Calculated properties

OH-terminated α-quartz SiO2(0001) (9.7 geminal silanols/nm²), etch step (*O)SiF3 + HCl(g) → *OH + SiClF3(g) (HCl breaking the last Si-O back bond; once the site has reacted with 1 HF), 1.44 nm² cell by r²SCAN+rVV10 → Bader charge of the reacting O atom in the activated complex -1.55 e, Bader charge of the reacting Si atom in the activated complex 3.34 e, Bader charge of the reacting Cl atom in the activated complex -0.71 e, Bader charge of the reacting H atom in the activated complex 0.63 e